Computed values

* rocksalt zinc monosulfide (space group #225): WC density of states within about 0.2 eV of the Fermi energy 0.255 states/eV per atom, Fermi-surface average of v<sub>F</sub> 3.577 10⁵ m/s
* Al<sub>3</sub>LaO<sub>12</sub>Sr<sub>3</sub>Ta (space group #38), uniaxial strain ε = +0.8% along [100]: DFT (PBEsol) average volume per atom 11.5 Å^3/atom
* S<sub>2</sub>Se<sub>2</sub>TiV, isolated sheet: DFT (PBEsol) calculated band-gap energy 0.00 eV
* barium metatitanate (BaTiO<sub>3</sub>) (space group #87), +2% (001) biaxial strain, out-of-plane dimension fixed: AM05 m<sub>h</sub>* (harmonic average over directions) 2.255 mₑ
* Ge<sub>2</sub>SbScTe<sub>5</sub> (space group #156): rev-vdW-DF2 conduction-band effective mass 0.30 mₑ
* Fe5Ni (space group Cmmm), -1.5% biaxial strain in the (001) plane: PET-OMat-S (machine-learned potential) E(ε) − E(0) 5.022 meV/atom, avg. in-plane stress (+ = tension) -4.778 GPa
* Si<sub>2</sub>Sn (space group #139), -2.25% (110) biaxial strain, out-of-plane dimension fixed: DFT (PBEsol) (remark: doubtful) E(ε) − E(0) 11.27 meV/atom
* AgBaIn<sub>2</sub>Ir (space group #107): DFT (r2SCAN) average volume per atom 25.4 Å^3/atom
* GeSi (space group #156): WC average volume per atom 21.4 Å^3/atom
* SiTeTi, isolated sheet: WC density of states within about 0.2 eV of the Fermi energy 0.405 states/eV per atom
* delafossite CuO<sub>2</sub>Y (space group #166), uniaxial strain ε = +0.5% along [0001]: DFT (PBEsol) E(ε) − E(0) 0.258 meV/atom, uniaxial normal stress (compression negative) 1.099 GPa
* barium bismuth oxide (BaBiO<sub>3</sub>) (space group #221): DFT (LDA) (remark: doubtful: it includes the strain energy of another functional's geometry) ΔE<sub>f</sub> -2.17 eV atom⁻¹
* MgTe<sub>3</sub>Zn<sub>2</sub> (space group #156): revPBE calculated band-gap energy 1.54 eV
* N<sub>2</sub>PbTi (space group #129), -3.6% (100) biaxial strain: rSCAN calculated direct band gap 0.967 eV
* 2H-carborundum (space group #186), wurtzite starting geometry: MS2 calculated band-gap energy 2.65 eV; vs measured: band gap 3.3 eV (2H, 298 K, indirect, approximate)
* AlB<sub>2</sub>N<sub>2</sub>P (space group #8): rVV10 lowest zone-center optical phonon frequency (negative if imaginary) -65.31 cm-1